Computed values

Q: What does r²SCAN give for aluminum metaborate (AlB3O6) [C2/c]?
A: The net moment is 0.0 μB per atom.

Q: What does r²SCAN+U give for Cr2 O5 V1 [P2_1/c]?
A: The volume is 10 Å³ per atom.

Task: estimate the r²SCAN result for CrMoN2 [P-3m1].
Answer: density 7.80 g/cm³, cohesive energy 5.31 eV/atom and states at Fermi level 0.318 per eV per atom

Task: estimate the r²SCAN+rVV10 result for Ni1 Pd2(0001) [P-3m1].
Answer: work function 4.7 eV

Q: What does r²SCAN give for Al1 Cu1 O4 Sc1 [P2/c]?
A: The volume is 11 Å³ per atom.

Task: estimate the diffusion Monte Carlo on cohesion (with LDA's fixed nodes, against r²SCAN+rVV10) result for P2 S7 [P-1].
Answer: correction by diffusion Monte Carlo to the cohesive energy -0.27 eV per atom

Q: What does PBEsol give for Th2TcCo3 [C2/m] (compare: mixture)?
A: The volume in PBEsol is 16.13 Å³ per atom, the formation energy in PBEsol is -0.160 eV per atom and the largest moment on an atom in PBEsol is 0.43 μB.

Task: estimate the r²SCAN+U+rVV10 result for Cl6 Fe1 W1 [P-31m].
Answer: volume 24 Å³ per atom

Task: estimate the r²SCAN+rVV10 result for Bi1 Cd1 Na1(11-20) [P6_3mc].
Answer: surface energy 0.5 J/m²

Task: estimate the r²SCAN result for Ag1 La3 O5 [Pbcm].
Answer: volume 19 Å³ per atom

Q: What does r²SCAN give for In1 La1 N5 Sc3 [P3]?
A: The net moment is 0.0 μB per atom.

Q: What does r²SCAN+U+rVV10 give for Cr3 O12 Si4 [C2] (remark: the magnetic order is undecided)?
A: The largest atomic moment is 3.18 μB, the magnetisation is 0.11 T and the lead of parallel spins over the best other order is -7 meV per magnetic atom.

Task: estimate the r²SCAN result for Ba2 Ir1 Mg1 O6 [R-3m].
Answer: density 7.10 g/cm³, energy above competing phases 30 meV/atom and cohesive energy 5.28 eV/atom

Q: What does r²SCAN+rVV10 give for C1 O4 Ti1 [P-1]?
A: The volume is 13 Å³ per atom.

Q: What does r²SCAN give for the (11-20) surface of FeCuGa [P63/mmc]?
A: The work function is 4.8 eV.

Task: estimate the r²SCAN result for V4Co2AlB12 [Immm].
Answer: shear modulus 218 GPa and Young's modulus 521 GPa

Q: What does r²SCAN give for Au5 Ru3 [Cmcm]?
A: The volume is 16 Å³ per atom.

Q: What does r²SCAN give for the (2 1 0) surface of potassium electro-sodalite (K4Al3Si3O12) (remark: perhaps lowered by a distortion)?
A: The surface energy is 0.9 J/m².

Q: What does r²SCAN give for Al15 Fe32 Si1 V16 [Im-3m]?
A: The density is 6.99 g/cm³, the energy above competing phases is 1 meV/atom, the cohesive energy is 4.68 eV/atom and the states at Fermi level is 0.09 per eV per atom.

Task: estimate the r²SCAN+U result for Cr12 O17 [C2].
Answer: volume 10 Å³ per atom

Q: What does HSE06 give for kyanite (Al2SiO5)?
A: The theoretical least direct gap is 7.82 eV.
Experimentally, Al2SiO5 (P-1) has a band gap of 9.4 eV (kyanite, 300 K, normal-incidence specular reflectance).

Q: What does r²SCAN give for Fe3 H2 N3 [Cm]?
A: The volume is 10 Å³ per atom.

Q: What does derived from G0W0 from HSE06 give for O32 P1 Pt8 Re1 S6 [P-4]?
A: The widening of HSE06's gap by G0W0 is 1.15 eV.

Q: What does r²SCAN give for Ca1 Hf1 O1 [P-3m1]?
A: The volume is 17 Å³ per atom.